DFT results

Formula	Space group	Theory	Remark	Result
Zr₅CoPb₃	P6₃/mcm	DFT-r2SCAN	-	average volume per atom 21.9 Å³ per atom
In2SnTeO8	Cmmm	DFT-r2SCAN	-	mean Bader effective charge QB of In 2.05 e; mean Bader effective charge QB of Sn 2.59 e; mean Bader effective charge QB of Te 3.45 e; mean Bader effective charge QB of O -1.27 e
LaRhAl	Pnma	DFT-r2SCAN	-	occupation n_5d per La atom 2.3; band center ε_5d − EF of occupied La states -2.28 eV; occupation n_4f per La atom 0.2; band center ε_4f − EF of occupied La states -1.77 eV; occupation n_4d per Rh atom 8.4; band center ε_4d − EF of occupied Rh states -2.57 eV
YIrC₂	Amm2	DFT-r2SCAN	-	plasma frequency ωp 2.90 eV; Fermi velocity vF (rms) 4.27 ×10⁵ m/s; product of electrical resistivity ρ and carrier mean free path λ 26.9 ×10⁻¹⁶ Ω m²; plasma frequency along the direction where it is lowest 2.30 eV; maximum plasma energy ħω_p 3.58 eV; resistivity–mean free path product along the best axis 18.0 ×10⁻¹⁶ Ω m²
Sc2Pd3Sn	P-3m1	DFT-r2SCAN	-	density of states at the Fermi level 0.48 per eV per atom
La₂NiPaS₅	Cmc2₁	DFT-r2SCAN	-	density of states at the Fermi level 0.14 per eV per atom
Sr₄MgRe₂O₁₂	R3̄m	DFT-r2SCAN	-	magnitude of the Re quadrupole coupling constant 194 MHz; highest zero-field quadrupole resonance frequency of the Re nuclei 58.2 MHz
B2 MgTl	Pm-3m	DFT-r2SCAN	metallic, and in good metals electrons carry most of the heat	B/G 8.08; longitudinal speed of sound 2.44 km/s; transverse wave speed cT 0.80 km/s; mean sound velocity vm 0.91 km/s; Debye temperature (ΘD) 94 K; minimum lattice thermal conductivity 0.27 W m-1 K-1
Ba₃LaAu₄	P4/mmm	DFT-r2SCAN	-	Fermi-level DOS including spin-orbit effects 0.77 per eV per atom
La4Se3S	Cmmm	r²SCAN+rVV10	-	density of states at the Fermi level 0.54 per eV per atom
Rb₃Na₃MgI₈	R3̄m	r²SCAN+rVV10	-	mean Bader effective charge QB of Rb 0.82 e; mean Bader effective charge QB of Na 0.87 e; mean Bader effective charge QB of Mg 1.68 e; mean Bader effective charge QB of I -0.84 e
Rb2NaPdF6	I4/mmm	r²SCAN shifted to the HSE06 gap	-	long-wavelength index of refraction 1.56; electronic contribution to the dielectric constant 2.44; optical constant n at 589 nm 1.59; birefringence Δn at long wavelengths 0.024; Δn(589 nm) 0.019; Abbe coefficient 30